{"compound": "a Ge dangling bond (backed by three O) with added F near the interface of GeO2 on Ge(001)", "system": "3.6 Å into the amorphous GeO2 from interface 2", "method": "HISS", "remark": "one site in one model; the site was built around H, so may be tight; a lower structure may be missing; not checked against measurements", "binding energy (positive if bound) relative to a free F atom (Fermi level at the VBM of Ge) [eV]": 5.22, "binding energy (positive if bound) relative to a free F atom (Fermi level at the CBM of Ge) [eV]": 5.31}
{"compound": "near-interface V_O–F defect in an a-HfO2/ML WS2 stack", "system": "1.1 Å into the a-HfO2 from interface 1", "method": "HISS", "remark": "one site in one model; the defect moves or rebonds away from this site; a lower structure may be missing; not checked against measurements", "binding energy (positive if bound) relative to a free F atom (Fermi level at the VBM of monolayer WS2) [eV]": 3.52, "binding energy (positive if bound) relative to a free F atom (Fermi level at mid-gap of monolayer WS2) [eV]": 4.60, "binding energy (positive if bound) relative to a free F atom (Fermi level at the CBM of monolayer WS2) [eV]": 5.68}
{"compound": "Ga DB (N_3 back-bonds) with added F, Si3N4 on polar GaN, near-interface", "system": "d = 0.6 Å into GaN, interface 1: Ga-polar GaN(0001)/Si3N4", "method": "DFT (r2SCAN)", "remark": "one site in one model; the site was built around H, so may be tight; a lower structure may be missing; the passivant also bonds to other atoms; not checked against measurements", "binding energy (positive if bound) relative to a free F atom (charge 0 before and after) [eV]": 6.33, "binding energy (positive if bound) relative to a free F atom (Fermi level at mid-gap of GaN) [eV]": 5.55}
{"compound": "near-interfacial V_O (F added) in Si4O5N2/Si(001)", "system": "4.7 Å into the a-Si4O5N2 from interface 1", "method": "DFT (r2SCAN)", "remark": "one site in one model; the defect moves or rebonds away from this site; its rebonding leaves an atom further out short of a bond; not checked against measurements", "binding energy (positive if bound) relative to a free F atom (charge +1 before and after) [eV]": 6.09, "binding energy (positive if bound) relative to a free F atom (Fermi level at the VBM of Si) [eV]": 6.09}